DFT results

compound	space group	case	theory	result
MgZn2Se3	Cc	-	r²SCAN+rVV10	shear modulus G 24 GPa; modulus of elasticity 64 GPa
SnVO4	Cmmm	start: r²SCAN	spin-polarised G₀W₀@r²SCAN (with r²SCAN+U's spin-orbit coupling added)	G0W0 quasiparticle band gap including spin-orbit coupling (r2SCAN starting point) 1.43 eV; exchange splitting of the conduction band edge from G0W0 on top of r2SCAN including spin-orbit coupling 0.70 eV; onset of unoccupied d states measured from the conduction band bottom (G0W0+SOC, r2SCAN starting point) 0.00 eV